PBEsol run on NiCo3Rh8Mo4 (space group Cm, #8), biaxially strained by +2% in the (010) plane finished: total magnetic moment per atom = 0.12 μB per atom
PBEsol run on PbCd4Te5 (space group R-3m, #166), under 1.5 GPa finished: atomic volume = 27.4 Å³/atom